Task: estimate the harmonic transition-state theory on optB88-vdW//rev-vdW-DF2 result for the dissociation of adsorbed HCOOH into adsorbed CHOH and O on CH2CHCH2-precovered Mo(110) (2.7 CH2CHCH2 per nm²) (1.12 nm² cell) (remark: the same calculation in rev-vdW-DF2 missed its lab check on clean surfaces' barriers; an adsorbed state may be short-lived).
Answer: log10 of the backward rate constant in s⁻¹ (300 °C, per site at unit coverages) -1.5

Q: What does harmonic transition-state theory on r2SCAN+rVV10//rev-vdW-DF2 give for the loss of one H atom from adsorbed RuO3(OH) to the Ru(10-11) surface, leaving RuO4* and H* (remark: the same calculation in rev-vdW-DF2 missed its lab check on barriers; the barrier may be far too high, as the path may not begin at the reactant's lowest pose)?
A: The log10 of the backward rate constant in s⁻¹ (300 °C, per site at unit coverages) is 0.4.